HSE06 gives Pb2MgSSe2 (P-3m1) (remark: doubtful: it includes the strain energy of another functional's geometry) a formation energy of -0.82 eV atom⁻¹. rSCAN gives CdLiSeCl (R3m) (remark: doubtful: it includes the strain energy of another functional's geometry) a formation energy of -1.31 eV atom⁻¹. PET-OMAD-S (machine-learned potential) gives Mo2NbTaP4 (Pmm2) a formation energy of -0.90 eV atom⁻¹. WC predicts that InB2AlP4 (Pm) (remark: doubtful: it includes the strain energy of another functional's geometry) has a formation energy of -0.04 eV atom⁻¹. LAK predicts that ordered Sn0.5Ge0.2Si0.3 (R3m) (remark: doubtful: it includes the strain energy of another functional's geometry) has a formation energy of 0.24 eV atom⁻¹. r2SCAN+D4 predicts that ZnS2C2O6F6 (R-3) (remark: doubtful: it includes the strain energy of another functional's geometry) has a formation energy of -1.60 eV atom⁻¹. r2SCAN+SOC predicts that AlCu2BaS4 (I-42m) has a formation energy of -1.14 eV atom⁻¹. PBEsol predicts that In6BAs7 (R3m) has a formation energy of -0.01 eV atom⁻¹. rVV10 predicts that Cd4SeSPo2 (I-4) has a formation energy of -0.40 eV atom⁻¹. PET-OMat-S (machine-learned potential) predicts that Pt3WS8 (P-3m1) (remark: doubtful: it includes the strain energy of another functional's geometry) has a formation energy of -0.37 eV atom⁻¹. HSE06 predicts that Au2ThCs2Se4 (C2/m) (remark: doubtful: it includes the strain energy of another functional's geometry) has a formation energy of -1.21 eV atom⁻¹. PBEsol gives AlTlZnSeS2Te (P1) a formation energy of -0.53 eV atom⁻¹. rev-vdW-DF2 predicts that PtS2 (P63mc) has a formation energy of -0.47 eV atom⁻¹. In experiments on PtS2 (P-3m1), the formation enthalpy is -26 kcal/mol, or -0.376 eV/atom (298 K). PBEsol gives BaSr2Hf3O9 (P4/mmm) a formation energy of -3.40 eV atom⁻¹. HSE06 gives Cd5Mg2Te7 (R3m) a formation energy of -0.73 eV atom⁻¹. optB88-vdW predicts that RhIrBa (Imma) (remark: doubtful: it includes the strain energy of another functional's geometry) has a formation energy of -0.23 eV atom⁻¹. rVV10 predicts that CdKCsO2 (C2/m) (remark: doubtful: it includes the strain energy of another functional's geometry) has a formation energy of -1.24 eV atom⁻¹. PBEsol gives PbCsBr3 (R-3c) a formation energy of -1.42 eV atom⁻¹. HSE06 predicts that ScCsS2O8 (P-3m1) has a formation energy of -2.24 eV atom⁻¹. In experiments on ScCsS2O8 (trigonal, anhydrous alum type, P321), the formation enthalpy is -619.4 kcal/mol (298 K, solution calorimetry). PET-OMAD-S (machine-learned potential) gives HgCd2SeTe2 (Imm2) a formation energy of -0.33 eV atom⁻¹. r2SCAN gives NiBaSi2 (R3m) a formation energy of -0.48 eV atom⁻¹. LDA predicts that Sb2Se3 (R-3c) (remark: doubtful: it includes the strain energy of another functional's geometry) has a formation energy of -0.12 eV atom⁻¹. In experiments on Sb2Se3 (Pnma), the formation enthalpy is -128.7 kJ/mol (298.15 K, weighted average of two determinations, calorimetry). r2SCAN predicts that Al2PdCuTi2 (C2/m) has a formation energy of -0.53 eV atom⁻¹. MACE-MPA-0 (machine-learned potential) gives BaPdGe3 (I4mm) a formation energy of -0.57 eV atom⁻¹. r2SCAN+SOC gives KCsH2S2 (Pm) a formation energy of -0.90 eV atom⁻¹. MACE-MPA-0 (machine-learned potential) predicts that GaMn3 (Fm-3m) (remark: not the ground state) has a formation energy of -0.05 eV atom⁻¹. r2SCAN predicts that Mo2TiTaP4 (Pmm2) has a formation energy of -0.91 eV atom⁻¹. PBEsol predicts that Zn3MgNa2Rb2P4 (Fmm2) has a formation energy of -0.44 eV atom⁻¹. r2SCAN predicts that Cu2HgPbSe2Te2 (Fmm2) has a formation energy of -0.20 eV atom⁻¹. PBEsol predicts that ordered Mg0.25Hg0.75O (I4/mmm) has a formation energy of -0.80 eV atom⁻¹. r2SCAN predicts that Al3NP2 (P-4m2) has a formation energy of -0.80 eV atom⁻¹. vdW-DF3-opt1 predicts that V2TaGe6 (C222) has a formation energy of -0.21 eV atom⁻¹.